formation of Ru(CO)₃* and CO* from Ru(CO)₄* on ruthenium (0001) precovered with NH at an areal density of 7.9 × 10¹⁴ cm⁻², 1.02 nm² cell
functional: RPBE//rev-vdW-DF2
remark: the layer rearranges into a higher form than its reference, and a lower one may exist; the top lies below the separated reactants or products
energy of the transition state relative to the gas-phase reactant: -1.10 eV